Simulation summary

Calculations on C$_8$H$_2$Ag$_5$N$_5$O$_9$ (P$\bar{1}$, no. 2) with r2SCAN+rVV10 yield a bulk modulus B of 40 GPa.

Calculations on Sr6Bi2AsSe (P21/c) with r2SCAN+rVV10 yield a Sr 4d partial density of states at the Fermi level per eV per Sr atom of 0.30, a Bi 6s partial density of states at the Fermi level per eV per Bi atom of 0.012, a Bi 6p partial density of states at the Fermi level per eV per Bi atom of 0.087, an As 4s partial density of states at the Fermi level per eV per As atom of 0.007, an As 4p partial density of states at the Fermi level per eV per As atom of 0.034 and a Se 4p partial density of states at the Fermi level per eV per Se atom of 0.018.

With r2SCAN+rVV10, we obtain for Ba1 Ca1 Cu1 Sb2 (Cmc2$_1$, no. 36) a 5p orbital population per Sb atom (occupied states) of 4.6 and an E$_F$-referenced center of mass of the occupied Sb 5p partial DOS of -1.68 eV.

Calculations on Ga1 Pt1 Yb1 (Pnma, no. 62) with r2SCAN meta-GGA yield an enthalpy of formation of -1.11 eV per atom.